## Ba11P10 (I4/mmm, No. 139)
r2SCAN+rVV10 results
average Bader volume of Ba: 28.1 Å3
average Bader volume of P: 33.8 Å3

## Cr4ZnGaC2 (P-6m2, No. 187)
r2SCAN meta-GGA results
formation energy per atom: -0.04 eV per atom

## Rb2Np2S5 (Cmce, No. 64)
r2SCAN+rVV10 results
occupied S 3p band centre relative to EF: -2.70 eV

## NaTlMg2Cl8 (P2/m, No. 10)
r2SCAN + spin-orbit coupling results
valence-band spin splitting: 0.00 meV
spin-splitting parameter α of the valence band: 0.00 eV Å
spin-splitting energy ΔE (CB): 0.00 meV
conduction band spin splitting parameter αc: 0.00 eV Å